First-principles data

Sc4Sb3Te [Cmmm]
functional: HSE06
calculated energy band gap: 0.00 eV

rock-salt ZnO [Fm-3m], Cd substituting for Zn, 1 in 16
functional: optB88-vdW
remark: doubtful: it includes the strain energy of another functional's geometry
energy of substitution: 0.93 eV

Cu2 Mg1 Se4 Sn1 [P-42m]
functional: MACE-MPA-0 (machine-learned potential)
E_form: -0.52 eV atom⁻¹

Hf3Nb2Mo3C4 [P3m1], Ta substituting for Nb (next to 3 Hf, 3 Mo and 6 Nb), 16.7% Ta
functional: vdW-DF2
density of states within about 0.4 eV of the Fermi energy: 0.724 states/eV per atom

Al1 Au1 S2 [Ibam]
functional: vdW-DF2
calculated energy band gap: 1.47 eV

Cu2 Mn1 Ni1 [P4/mmm], neutral Cu vacancy defect, 32-atom supercell
functional: r2SCAN
density of states within about 0.4 eV of the Fermi energy: 0.310 states/eV per atom
spin polarization near the Fermi level: -6.07 %
M_tot per cell: 37.89 Bohr magnetons
maximum spin magnetic moment on a single atom: 3.966 Bohr magnetons

FeCoPd4Ni10 [C2/m]
functional: r2SCAN
atomic volume: 12.0 A^3/atom

Al2 Mg2 Se3 Te2 [P-3m1], neutral interstitial Xe, 63-atom supercell
functional: rVV10
calculated widest gap in the density of states around EF: 1.696 eV
calculated E_LUMO − E_HOMO: 1.696 eV

Al1 As3 In5 Sb3 [Pm], substitutional Cd impurity at the In site (site 4 of 5), 1 of 10 replaced
functional: r2SCAN
energy of substitution: 0.73 eV

C1 Co1 La2 Mg1 [P4/mmm], substitutional Al impurity at the Co site, 1 of 6 replaced
functional: r2SCAN+rVV10
energy of substitution: -0.20 eV

MnSnSe4 [C2/m], neutral Sn vacancy, 36-atom cell
functional: BEEF-vdW
density of states within about 0.4 eV of the Fermi energy: 0.448 states/eV per atom
spin polarization near the Fermi level: 10.78 %
M_tot per cell: 14.43 Bohr magnetons
maximum spin magnetic moment on a single atom: 3.100 Bohr magnetons

sodium orthothioborate [C2/c], neutral B vacancy defect, 28-atom supercell
functional: r2SCAN
average outward breathing displacement of the defect's nearest neighbours: -0.217 Å
largest displacement of a host atom: 1.480 Å

Ca5MgGa2 [Fmmm], neutral Mg vacancy, 32-atom cell, from the pure elements
functional: r2SCAN
E_f: 0.46 eV

As1 La5 P4 (010) surface [Immm], 12.0 Å slab
functional: HSE06
calculated energy band gap: 0.17 eV

Co7 Ge6 Ti4 [Im-3m], substitutional Sn impurity at the Ge site, 1 of 12 replaced
functional: r2SCAN
density of states within about 0.4 eV of the Fermi energy: 0.748 states/eV per atom

Cd5 Se3 Te3 Zn1 [Pm]
functional: r2SCAN
remark: doubtful: it includes the strain energy of another functional's geometry
E_form: -0.63 eV atom⁻¹

Al1 In3 O6 [P-6m2]
functional: vdW-DF3-opt2
CBM effective mass: 0.21 m_e

UPt3 [P63/mmc], (0001) surface, 5.0 Å film
functional: HSE06
density of states within about 0.2 eV of the Fermi energy: 0.396 states/eV per atom
spin polarization near the Fermi level: 4.55 %
maximum spin magnetic moment on a single atom: 1.931 Bohr magnetons

ZrTaIr2Si2 [P21/m], Mo substituting for Ta, 1 in 4
functional: OFR2
remark: doubtful: it includes the strain energy of another functional's geometry
energy of substitution: 0.70 eV

Nb1 Si1 Y1 (100) surface [P4/nmm], 11.9 Å slab
functional: HSE06
remark: doubtful: it includes the strain energy of another functional's geometry
surface energy σ: 1.89 J/m2

Au1 Ir2 Si2 [I4/mmm]
functional: PBEsol
C33: 379.6 GPa
C44: 76.03 GPa
Hill-averaged Poisson ratio: 0.340
speed of sound (longitudinal, polycrystalline): 4.682 km s⁻¹
transverse sound velocity vt of the polycrystalline aggregate: 2.304 km s⁻¹
Debye temperature (elastic): 311.6 K

Pt1 Rh1 Si2 Y1 [I-4m2], neutral Rh antisite on the Pt site, 25-atom supercell
functional: r2SCAN+D3(BJ)
density of states within about 0.4 eV of the Fermi energy: 0.458 states/eV per atom

Br6 Cs2 Ta1 [Fm-3m]
functional: MACE-MPA-0 (machine-learned potential)
remark: without LO-TO splitting
ω_max(Γ): 189 1/cm

Cu1 Hf1 Si2 (100) surface [P4/nmm], 5.5 Å slab
functional: r2SCAN
work function Φ: 4.42 eV

Ba2CaPt7Al2 [C2/m]
functional: HSE06
density of states within about 0.4 eV of the Fermi energy: 0.289 states/eV per atom

Cd1 Mg1 O2 (001) surface [Pmmn], 12.8 Å slab
functional: HISS
ionization potential (IP): 5.80 eV

Lu4 O14 Ti3 Zr1 [R-3m]
functional: OFR2
mh* (harmonic average over directions): 1.358 m_e

Cu2 In1 [Cmcm], neutral Cu vacancy defect, Cu-rich environment, 36 atoms per supercell
functional: HSE06
remark: doubtful: it includes the strain energy of another functional's geometry
E_f: 0.51 eV

Au1 Ga1 La6 [C2/m], substitutional Li impurity at the Au site, 1 of 4 replaced
functional: r2SCAN
average distance from the dopant site to its 8 nearest neighbors: 3.340 Å

TaRu3Al2 [P4/mmm]
functional: r2SCAN+SOC
E_form: -0.75 eV atom⁻¹

La3 N1 Te3 [C2/m]
functional: PBEsol+D3(BJ)
remark: doubtful: it includes the strain energy of another functional's geometry
E_form: -1.56 eV atom⁻¹

Bi2 Ca1 P2 Pt7 [I4/mmm], neutral Ca antisite on the Bi site, 24-atom cell, μi = μi(pure element)
functional: r2SCAN
remark: doubtful
E_f: -1.83 eV